substitutional Al at a site 3.1 Å below the W(100) surface by BEEF-vdW on rescaled rev-vdW-DF2 geometries (remark: the same calculation in rev-vdW-DF2 missed its lab check on pure metals) => substitutional energy of Al at the W site (μ_Al and μ_W from the pure solids) 0.01 eV, energy of segregation from the corresponding site 4.6 Å deep to this site (negative if favorable) -0.46 eV